Computed values

formula, space group, method, result
lithium thallium titanium fluoride LiTlTiF6, #149, r²SCAN shifted to the HSE06 gap, ordinary refractive index at 589 nm 1.63; refractive index at 589 nm for light polarized along c 1.65
ordered Cs1.5Na0.5BeH4, #164, r²SCAN shifted to the HSE06 gap, ordinary refractive index at 589 nm 1.75; refractive index at 589 nm for light polarized along c 1.72
Cs2CaEuBi2, P-4m2, r²SCAN+rVV10 shifted to the HSE06 gap, ordinary refractive index at 589 nm 2.77; refractive index at 589 nm for light polarized along c 2.69
CoTi2O5 (cobalt dititanate), #15, r²SCAN+U shifted to the HSE06 gap, refractive index along c* at a wavelength of 589 nm 2.37; refractive index n_b at 589 nm 2.38; refractive index along the a axis at 589 nm 2.45
AuTlBr2Cl2, #15, r²SCAN+rVV10 shifted to the HSE06 gap, RI at 589 nm (almost normal to the bc plane) 2.58; index of refraction at 589 nm for light polarized 10° from the c-axis 2.65; refractive index n_b at 589 nm 2.99
C13H7ClF3NO2S, #2, r²SCAN+rVV10 shifted to the HSE06 gap, refractive index for 589 nm light polarised at an angle of 34° to the a-axis 1.70; principal refractive index at 589 nm (30° from b) 1.91; index of refraction at 589 nm for light polarized 29° from the c-axis 2.19
SrPu(BO3)2, R-3, r²SCAN shifted to the HSE06 gap, ordinary refractive index at 589 nm 1.86; refractive index at 589 nm for light polarized along c 1.78
BiSe2 (bismuth diselenide), #12, r²SCAN+rVV10 shifted to the HSE06 gap, index of refraction at 589 nm for light polarized 8° from the c-axis 3.98; refractive index n_b at 589 nm 4.76; RI at 589 nm (almost normal to the bc plane) 5.06
barium bismuth selenide BaBiSe3, #12, r²SCAN+rVV10 shifted to the HSE06 gap, refractive index n_b at 589 nm 3.60; refractive index for 589 nm light polarised at an angle of 34° to the a-axis 3.65; index of refraction at 589 nm for light polarized 12° from the c-axis 3.96
strontium vanadium oxide SrV13O18, #1, r²SCAN+U shifted to the HSE06 gap, index of refraction at 589 nm for light polarized 31° from the c-axis 3.16; refractive index for 589 nm light polarised at an angle of 19° to the a-axis 2.81; principal refractive index at 589 nm (36° from b) 4.59
RbSeO3F, #62, r²SCAN shifted to the HSE06 gap, refractive index along the a axis at 589 nm 1.56; refractive index n_b at 589 nm 1.62; refractive index at 589 nm for light polarized along c 1.61
gold phosphide Au3P11, #8, r²SCAN shifted to the HSE06 gap, RI at 589 nm (almost normal to the bc plane) 4.72; refractive index n_b at 589 nm 4.74; index of refraction at 589 nm for light polarized 6° from the c-axis 5.04
cobalt aluminum oxide Co2AlO4, #74, r²SCAN+U shifted to the HSE06 gap, refractive index along the a axis at 589 nm 2.19; refractive index n_b at 589 nm 2.22; refractive index at 589 nm for light polarized along c 2.20
titanite-type CaGe2O5, #15, r²SCAN shifted to the HSE06 gap, refractive index along the a axis at 589 nm 1.82; refractive index along c* at a wavelength of 589 nm 1.85; refractive index n_b at 589 nm 1.86
manganese aluminum telluride MnAl2Te4, #111, r²SCAN+rVV10 shifted to the HSE06 gap, ordinary refractive index at 589 nm 2.87; refractive index at 589 nm for light polarized along c 2.91
KOsONCl5, P21/m, r²SCAN+rVV10 shifted to the HSE06 gap, refractive index n_b at 589 nm 3.04; refractive index along c* at a wavelength of 589 nm 2.24; refractive index along the a axis at 589 nm 2.40
Mg2GeS4, #121, r²SCAN shifted to the HSE06 gap, ordinary refractive index at 589 nm 2.15; refractive index at 589 nm for light polarized along c 2.10
magnesium chromium fluoride MgCrF5, #19, r²SCAN+U shifted to the HSE06 gap, refractive index along the a axis at 589 nm 1.50; refractive index n_b at 589 nm 1.51; refractive index at 589 nm for light polarized along c 1.51
Ba5SiSb2, #62, r²SCAN+rVV10 shifted to the HSE06 gap, refractive index along the a axis at 589 nm 3.75; refractive index n_b at 589 nm 3.38; refractive index at 589 nm for light polarized along c 3.56
CaTaWO6, P42nm, r²SCAN+U shifted to the HSE06 gap, ordinary refractive index at 589 nm 2.40; refractive index at 589 nm for light polarized along c 2.21
strontium bismuth rhodium oxide Sr2BiRhO6, #12, r²SCAN shifted to the HSE06 gap, refractive index n_b at 589 nm 2.69; index of refraction at 589 nm for light polarized 10° from the c-axis 3.12; refractive index for 589 nm light polarised at an angle of 46° to the a-axis 3.62
RhVO4 (rhodium vanadate), #63, r²SCAN shifted to the HSE06 gap, refractive index along the a axis at 589 nm 2.57; refractive index n_b at 589 nm 2.76; refractive index at 589 nm for light polarized along c 2.62
lithium radium antimonide Li3RaSb2, #12, r²SCAN+rVV10 shifted to the HSE06 gap, refractive index n_b at 589 nm 3.35; refractive index n at 589 nm for polarisation normal to (100) 3.47; refractive index at 589 nm for light polarized along c 3.70
silver technetium chloride AgTcCl5, #2, r²SCAN+rVV10 shifted to the HSE06 gap, index of refraction at 589 nm for light polarized 38° from the c-axis 2.27; index of refraction at 589 nm for light polarized 52° from the c-axis 2.57; RI at 589 nm (almost normal to the bc plane) 2.95